{"compound": "Nb₂MnB₆", "space_group": "P6/mmm, hexagonal", "method": "r²SCAN", "maximum magnetic moment on an individual atom [μB]": 2.77, "μ_0M_s [T]": 0.00, "absolute spin polarisation at the Fermi level [%]": 0.0, "energy by which FM order is favored over the best competing order [meV per magnetic atom]": -4}
{"compound": "Li3PS4", "space_group": "Pnma", "method": "r²SCAN", "net magnetic moment μ [μ_B/atom]": 0.0}
{"compound": "CsAgZnF5", "space_group": "C2/c", "method": "r²SCAN", "maximum magnetic moment on an individual atom [μB]": 0.54, "μ_0M_s [T]": 0.00, "energy by which FM order is favored over the best competing order [meV per magnetic atom]": -2.7}
{"compound": "K₂ClF", "space_group": "R3̄m, rhombohedral", "method": "r2SCAN+rVV10", "net magnetic moment μ [μ_B/atom]": 0.0}
{"compound": "Ra(N3)2", "space_group": "C2/m", "method": "r²SCAN", "ρ [g/cm³]": 4.52, "cohesive energy Ec [eV/atom]": 4.46}
{"compound": "LuCo5Pd4", "space_group": "I4/mmm", "method": "r²SCAN", "computed bandgap energy [eV]": 0.0}
{"compound": "antifluorite dicalcium stannide", "system": "temperature: 300, doping: 20", "method": "r²SCAN", "electron conductivity effective mass m*c (n = 10²⁰ cm⁻³, T = 300 K) [m₀]": 0.51, "Nv*K* for electrons (n = 10²⁰ cm⁻³, T = 300 K)": 2.6, "n-type PF_max (best axis, 300 K, τ = 10 fs) [μW/(cm K²)]": 7.8, "transport effective mass of holes for p = 10²⁰ cm⁻³ at room temperature [m₀]": 2.30, "Fermi surface complexity factor at room temperature for a hole concentration of 10²⁰ cm⁻³": 3.5, "p-type PF_max (best axis, 300 K, τ = 10 fs) [μW/(cm K²)]": 27.4}
{"compound": "RbNd2CuS4", "space_group": "Cmcm", "method": "PBE", "remark": "4f levels left out", "computed minimum direct band gap [eV]": 1.03}
{"compound": "Pd₂AgGa", "space_group": "I4/mmm, tetragonal", "system": "pair: Ag Ga", "method": "a learned potential", "lowest two-atom swap energy from a machine-learned potential (MLIP-relaxed cells, no DFT relaxation) [eV]": -0.25, "machine-learned potential energy difference, lowest competing ordering minus the given structure, in cells relaxed by that potential and not by DFT (smallest cells, or any size if clearly below that structure) [meV atom⁻¹]": -45}
{"compound": "Na₅VO₄F₂", "space_group": "P2₁, monoclinic", "method": "DD-r2SCANH", "smallest vertical gap relative to the band gap Eg, both from DD-r2SCANH [eV]": 0.00}
{"compound": "Sc2TiIr5B2", "space_group": "P4/mbm", "method": "r²SCAN", "net magnetic moment μ [μ_B/atom]": 0.0}
{"compound": "In₂TiBr₆", "space_group": "R3̄, rhombohedral", "method": "r2SCAN+rVV10", "ΔHf [eV/atom]": -1.1}
{"compound": "vanadium monoxide (VO)", "space_group": "P6₃/mmc, hexagonal", "method": "HSE06+D3", "computed bandgap energy [eV]": 3.2}
{"compound": "La3Pt2Ge5", "space_group": "Cmcm", "method": "r²SCAN", "ΔHf [eV/atom]": -1.0}
{"compound": "manganese selenide (MnSe)", "space_group": "P4̄3m, cubic", "method": "r²SCAN", "ρ [g/cm³]": 3.95, "cohesive energy Ec [eV/atom]": 3.61, "experimental value": "MnSe (Fm-3m): density 5.55 g/cm³ (288 K), cohesive energy 680 kJ/mol (heats of formation)"}
{"compound": "LaSn", "space_group": "Pnma, orthorhombic", "method": "PBE", "cell volume per atom [Å3/atom]": 32}
{"compound": "LaRh3", "space_group": "R-3m", "method": "r²SCAN", "ΔHf [eV/atom]": -0.5}
{"compound": "Lu₂SnTe₄", "space_group": "C2/m, monoclinic", "method": "r2SCAN+rVV10", "cell volume per atom [Å3/atom]": 33}
{"compound": "Ra₂PbWO₆", "space_group": "C2/m, monoclinic", "method": "r²SCAN", "net magnetic moment μ [μ_B/atom]": 0.0}
{"compound": "CsTl₄I₅", "space_group": "Cmmm, orthorhombic", "method": "r2SCAN+rVV10", "net magnetic moment μ [μ_B/atom]": 0.0}
{"compound": "KAg2LaTe4", "space_group": "I4mm", "method": "r2SCAN+rVV10", "net magnetic moment μ [μ_B/atom]": 0.0}
{"compound": "CuPdO₂", "space_group": "Pmna, orthorhombic", "method": "PBE", "ρ [g/cm³]": 6.99, "cohesive energy Ec [eV/atom]": 3.91}
{"compound": "BiBO3", "space_group": "P21/c", "method": "HSE06", "net magnetic moment μ [μ_B/atom]": 0.0}
{"compound": "uranium trioxide (UO₃)", "space_group": "Cmmm, orthorhombic", "method": "r²SCAN", "ρ [g/cm³]": 6.10, "decomposition energy (negative if stable) [meV atom⁻¹]": 57, "cohesive energy Ec [eV/atom]": 6.66, "experimental value": "UO3 (phase not stated): density 8.34 g/cm³"}